According to PBEsol+DMFT, a B1 Co6 Hf2(111) slab in Fm-3m (4.3 Å thick) has a long-time d-shell moment in the paramagnet (maximum over sites) of 0.592 Bohr magnetons, a largest instantaneous d-shell magnetic moment of 1.492 Bohr magnetons and a quasiparticle mass renormalization of 1.992. According to PBEsol+DMFT, a 2D form of Cr1 Cu2 Se4 has a long-time d-shell moment in the paramagnet (maximum over sites) of 0.000 Bohr magnetons and a largest instantaneous d-shell magnetic moment of 1.863 Bohr magnetons. According to PBEsol+DMFT, Mn_Cu in Cu1 La1 Ni4 in P-6m2 (site fraction 1/6) has a long-time d-shell moment in the paramagnet (maximum over sites) of 3.501 Bohr magnetons and a largest instantaneous d-shell magnetic moment of 3.660 Bohr magnetons. According to PBEsol+DMFT, C1 Mn2 Si1 Zr1 in Cmcm has a long-time d-shell moment in the paramagnet (maximum over sites) of 0.737 Bohr magnetons and a largest instantaneous d-shell magnetic moment of 2.016 Bohr magnetons. According to PBEsol+DMFT, a Ni1 Ru2(001) slab in Cmcm (6.3 Å thick) has a long-time d-shell moment in the paramagnet (maximum over sites) of 0.231 Bohr magnetons, a largest instantaneous d-shell magnetic moment of 1.626 Bohr magnetons and a quasiparticle mass renormalization of 1.435. According to PBEsol+DMFT, a Co1 Pt3(110) slab in Pmmm (4.4 Å thick) has a long-time d-shell moment in the paramagnet (maximum over sites) of 1.804 Bohr magnetons and a largest instantaneous d-shell magnetic moment of 2.002 Bohr magnetons. At the PBEsol+DMFT level, Nb1 Zn3 Zr4 in P4/mmm shows a long-time d-shell moment in the paramagnet (maximum over sites) of 0.188 Bohr magnetons and a largest instantaneous d-shell magnetic moment of 1.765 Bohr magnetons. At the PBEsol+DMFT level, Se_Te in Li2 Mn1 O6 Te1 in R3 (site fraction 1/4) shows a long-time d-shell moment in the paramagnet (maximum over sites) of 2.953 Bohr magnetons and a largest instantaneous d-shell magnetic moment of 3.153 Bohr magnetons. At the PBEsol+DMFT level, a L21 MnFe2Ge(110) slab (7.9 Å thick) shows a long-time d-shell moment in the paramagnet (maximum over sites) of 3.192 Bohr magnetons and a largest instantaneous d-shell magnetic moment of 3.429 Bohr magnetons. At the PBEsol+DMFT level, FeO in Fm-3m shows a long-time d-shell moment in the paramagnet (maximum over sites) of 3.846 Bohr magnetons and a largest instantaneous d-shell magnetic moment of 3.866 Bohr magnetons. According to PBEsol+DMFT, L12 VPd3 has a long-time d-shell moment in the paramagnet (maximum over sites) of 1.725 Bohr magnetons and a largest instantaneous d-shell magnetic moment of 2.442 Bohr magnetons. According to PBEsol+DMFT, TiFeNiAl in F-43m has a long-time d-shell moment in the paramagnet (maximum over sites) of 0.502 Bohr magnetons and a largest instantaneous d-shell magnetic moment of 1.721 Bohr magnetons. At the PBEsol+DMFT level, Al1 Mn1 Ru1 Ti1 in F-43m shows a long-time d-shell moment in the paramagnet (maximum over sites) of 2.341 Bohr magnetons and a largest instantaneous d-shell magnetic moment of 2.830 Bohr magnetons. At the PBEsol+DMFT level, Sb_Se in Co1 K5 O2 Se1 in P4/mmm (site fraction 1/4) shows a long-time d-shell moment in the paramagnet (maximum over sites) of 1.992 Bohr magnetons and a largest instantaneous d-shell magnetic moment of 2.110 Bohr magnetons. At the PBEsol+DMFT level, Mn_Al in Ta2AlC MAX phase in P63/mmc (12.5% Mn-doped) shows a long-time d-shell moment in the paramagnet (maximum over sites) of 3.313 Bohr magnetons and a largest instantaneous d-shell magnetic moment of 3.529 Bohr magnetons. According to PBEsol+DMFT, Au2 Mn2 N1 Ni4 in I4/mmm (remark: not the ground state) has a long-time d-shell moment in the paramagnet (maximum over sites) of 3.546 Bohr magnetons and a largest instantaneous d-shell magnetic moment of 3.710 Bohr magnetons.